| Crystal | Case | Functional | Remark | Result |
|---|---|---|---|---|
| the reaction MoBr2* + H* → MoBr* + HBr* on Mo(110) | - | harmonic transition-state theory on r²SCAN+rVV10//rev-vdW-DF2 | the same calculation in rev-vdW-DF2 missed its lab check on barriers; probably too high; only an estimate, as no saddle converged | log10 of the forward rate constant in s⁻¹ at 200 °C, per site at unit coverages -14.1; log10 of the forward rate constant in s⁻¹ at 300 °C, per site at unit coverages -9.2; log10 of the forward rate constant in s⁻¹ at 400 °C, per site at unit coverages -5.6 |
| reaction Ru(Me-amd)2(CO)2* → Ru(Me-amd)(CO)2* + Me-amd* on Ru/Si-terminated CsCl-type RuSi(110) | Me-amd: N,N'-dimethylacetamidinate | harmonic transition-state theory on RPBE//rev-vdW-DF2 | DFT didn't follow the whole path; the reactant is unbound in this method, so this means little | decadic logarithm of the forward rate coefficient in s⁻¹ at 200 °C -5.0; decadic logarithm of the forward rate coefficient in s⁻¹ at 300 °C -2.4; decadic logarithm of the forward rate coefficient in s⁻¹ at 400 °C -0.5 |
| Si3H8(ad) + Cl(ad) → SiH3SiH2SiH2(ad) + HCl(ad) on TiSi2(021) (C49 phase, Si termination, a < c < b) | - | harmonic transition-state theory on optB88-vdW//rev-vdW-DF2 | the same calculation in rev-vdW-DF2 missed its lab check on barriers; an adsorbate has partly split | log10 of the forward rate constant in s⁻¹ at 200 °C, per site at unit coverages -6.0; log10 of the forward rate constant in s⁻¹ at 300 °C, per site at unit coverages -2.4; log10 of the forward rate constant in s⁻¹ at 400 °C, per site at unit coverages 0.1 |
| the reaction CHCH(O)CHC* → CCHCH(C)O* + H* on Ir(111) | - | harmonic transition-state theory on optB88-vdW//rev-vdW-DF2 | the same calculation in rev-vdW-DF2 missed its lab check on barriers | decadic logarithm of the forward rate coefficient in s⁻¹ at 200 °C 6.9; decadic logarithm of the forward rate coefficient in s⁻¹ at 300 °C 8.1; decadic logarithm of the forward rate coefficient in s⁻¹ at 400 °C 8.8; log10 of the backward rate constant in site⁻¹ s⁻¹ at 300 °C and unit coverages 7.6 |
| reaction Al(Me-amd)* → Al* + Me-amd* on Ru(0001) | Me-amd: N,N'-dimethylacetamidinate | harmonic transition-state theory on RPBE//rev-vdW-DF2 | - | decadic logarithm of the forward rate coefficient in s⁻¹ at 200 °C 9.7; decadic logarithm of the forward rate coefficient in s⁻¹ at 300 °C 10.5; decadic logarithm of the forward rate coefficient in s⁻¹ at 400 °C 11.0; log10 of the backward rate constant in site⁻¹ s⁻¹ at 300 °C and unit coverages 9.3 |
| dissociation of Al(acac)* into Al* and acac* on Co(0001) | acac: acetylacetonate | harmonic transition-state theory on r²SCAN+rVV10//rev-vdW-DF2 | the same calculation in rev-vdW-DF2 missed its lab check on barriers; the barrier may be far too high, as the path may not begin at the reactant's lowest pose | decadic logarithm of the forward rate coefficient in s⁻¹ at 200 °C -8.3; decadic logarithm of the forward rate coefficient in s⁻¹ at 300 °C -4.9; decadic logarithm of the forward rate coefficient in s⁻¹ at 400 °C -2.6; log10 of the backward rate constant in site⁻¹ s⁻¹ at 300 °C and unit coverages 8.6 |
| surface reaction AlH(CH3)Cl_ads → AlH(CH3)_ads + Cl_ads on CoAl(110), Al/Co termination | - | harmonic transition-state theory on r²SCAN+rVV10//rev-vdW-DF2 | the same calculation in rev-vdW-DF2 missed its lab check on barriers; the slab's lower magnetic state isn't used | decadic logarithm of the forward rate coefficient in s⁻¹ at 200 °C 12.6; decadic logarithm of the forward rate coefficient in s⁻¹ at 300 °C 12.6; decadic logarithm of the forward rate coefficient in s⁻¹ at 400 °C 12.6; log10 of the backward rate constant in site⁻¹ s⁻¹ at 300 °C and unit coverages 8.1; reactive sticking coefficient at 300 °C (log10) 0.0 |
| SiF* + H* → HF* + Si* step on the Si-terminated (112) facet of tetragonal MoSi2 | - | harmonic transition-state theory on rev-vdW-DF2 | this method missed its lab check on barriers; the surface itself rearranges | log10 of the forward rate constant in s⁻¹ at 200 °C, per site at unit coverages -7.9; log10 of the forward rate constant in s⁻¹ at 300 °C, per site at unit coverages -4.2; log10 of the forward rate constant in s⁻¹ at 400 °C, per site at unit coverages -1.6 |
| reaction of adsorbed TaCl2 with adsorbed H to form adsorbed TaCl and adsorbed HCl on the Si-terminated (10-12) facet of TaSi2 | - | harmonic transition-state theory on RPBE//rev-vdW-DF2 | - | log10 of the forward rate constant in s⁻¹ at 200 °C, per site at unit coverages -0.3; log10 of the forward rate constant in s⁻¹ at 300 °C, per site at unit coverages 2.1; log10 of the forward rate constant in s⁻¹ at 400 °C, per site at unit coverages 3.9; log10 of the backward rate constant in site⁻¹ s⁻¹ at 300 °C and unit coverages 9.0 |
| CH3C(CH)OH* → CH3C(C)OH* + H* on Rh(211) | - | harmonic transition-state theory on RPBE//rev-vdW-DF2 | - | decadic logarithm of the forward rate coefficient in s⁻¹ at 200 °C 8.0; decadic logarithm of the forward rate coefficient in s⁻¹ at 300 °C 8.9; decadic logarithm of the forward rate coefficient in s⁻¹ at 400 °C 9.5; log10 of the backward rate constant in site⁻¹ s⁻¹ at 300 °C and unit coverages 7.9 |
| CH2CCCHCHCHCC(a) → CH2CCCHCHCH(a) + C2(a), IrAl(110), Al/Ir termination | - | harmonic transition-state theory on r²SCAN+rVV10//rev-vdW-DF2 | the same calculation in rev-vdW-DF2 missed its lab check on barriers | decadic logarithm of the forward rate coefficient in s⁻¹ at 200 °C 0.4; decadic logarithm of the forward rate coefficient in s⁻¹ at 300 °C 2.5; decadic logarithm of the forward rate coefficient in s⁻¹ at 400 °C 4.1; log10 of the backward rate constant in site⁻¹ s⁻¹ at 300 °C and unit coverages 2.9 |
| elementary step MoO2(NH2)Br* → MoO2(NH)Br* + H* on β-Mo2N(001) (Mo/N termination) | - | harmonic transition-state theory on rev-vdW-DF2 | this method missed its lab check on barriers | decadic logarithm of the forward rate coefficient in s⁻¹ at 200 °C -1.1; decadic logarithm of the forward rate coefficient in s⁻¹ at 300 °C 1.5; decadic logarithm of the forward rate coefficient in s⁻¹ at 400 °C 3.2 |
| the reaction WCp2* + O* → W(Cp)* + cyclo[CH(O)CHCHCHCH]* on W(110) | - | harmonic transition-state theory on r²SCAN+rVV10//rev-vdW-DF2 | the same calculation in rev-vdW-DF2 missed its lab check on barriers; the saddle is only one stage's, and another may be higher; DFT didn't follow the whole path | log10 of the forward rate constant in s⁻¹ at 200 °C, per site at unit coverages -14.6; log10 of the forward rate constant in s⁻¹ at 300 °C, per site at unit coverages -9.9; log10 of the forward rate constant in s⁻¹ at 400 °C, per site at unit coverages -6.5; log10 of the backward rate constant in site⁻¹ s⁻¹ at 300 °C and unit coverages 5.6 |
| reaction Si(CH3)2(N(C(CH3)(NCH(CH3)2))(CH(CH3)2))* → Si(CH3)(N(C(CH3)(NCH(CH3)2))(CH(CH3)2))* + CH3* on Cu(111) | - | harmonic transition-state theory on RPBE//rev-vdW-DF2 | a lower path, on which other bonds change too, may exist; the barrier may be too low, as DFT didn't follow the whole path | decadic logarithm of the forward rate coefficient in s⁻¹ at 200 °C -6.0; decadic logarithm of the forward rate coefficient in s⁻¹ at 300 °C -2.7; decadic logarithm of the forward rate coefficient in s⁻¹ at 400 °C -0.3; log10 of the backward rate constant in site⁻¹ s⁻¹ at 300 °C and unit coverages 2.7 |
| the reaction AlI* → Al* + I* on Al/Ni-terminated NiAl(110) precovered with 3.2 I per nm² | 0.94 nm² cell | harmonic transition-state theory on r²SCAN+rVV10//rev-vdW-DF2 | the same calculation in rev-vdW-DF2 missed its lab check on clean surfaces' barriers; the barrier may be too high, as the path starts above the reactants' lowest state; an earlier saddle may be higher | decadic logarithm of the forward rate coefficient in s⁻¹ at 200 °C -4.2; decadic logarithm of the forward rate coefficient in s⁻¹ at 300 °C -1.2; decadic logarithm of the forward rate coefficient in s⁻¹ at 400 °C 0.9; log10 of the backward rate constant in site⁻¹ s⁻¹ at 300 °C and unit coverages 4.1 |
| the reaction CH3CNCH2* → CH2CNCH2* + H* on Ni/Si-terminated NiSi(111) | - | harmonic transition-state theory on rev-vdW-DF2 | this method missed its lab check on barriers | decadic logarithm of the forward rate coefficient in s⁻¹ at 200 °C 2.4; decadic logarithm of the forward rate coefficient in s⁻¹ at 300 °C 4.2; decadic logarithm of the forward rate coefficient in s⁻¹ at 400 °C 5.4 |